First-principles data

AuGa$_{6}$Br$_{6}$Cl$_{5}$ in P1, No. 1 by r2SCAN+rVV10 → volume 29.2 Å^3/atom